Simulation summary

Formula, Space group, System, Method, Remark, Result
α-cristobalite SiO2(101) with 4.9 single silanols per nm², -, "band of the wag of CH2 bonded to C and Zn (mixed with the rock of CH3 bonded to C; one mode per cell) at the reacting site after the step Hf-O-H* + ZnEt2 → Hf-O-ZnEt* + C2H6 (earlier: HfCl4 binds at O-H and loses Cl as HCl, then H2O replaces the grafted group's Cl with OH, releasing HCl (three times)), 1.6 nm² cell", r2SCAN+rVV10, such values missed their lab check in r2SCAN+rVV10; the product may have lower forms, harmonic wavenumber 1203 cm-1; harmonic wavenumber with D in place of H 996 cm-1
HfO2, Pca21, "La dopant on a Hf site neighboring the H interstitial, charge -2, C1 symmetry, local vibrational mode: the 2nd highest of 3", PBEsol at r2SCAN's lattice, -, harmonic wavenumber 1166 cm-1
"Ru(0001), with a quarter layer of O in hcp hollows (2×2)", -, "band of the rock of CH3 bonded to C (mixed with the wag of CH2 bonded to C and Zn; the 2nd highest in wavenumber of 4 such; 2 modes per cell) at the reacting site after the step ZnEt2 → ZnEt* + Et*, 1.0 nm² cell", rev-vdW-DF2, such values missed their lab check in r2SCAN+rVV10; the product may have lower forms, harmonic wavenumber (intensity-weighted mean) 1126 cm-1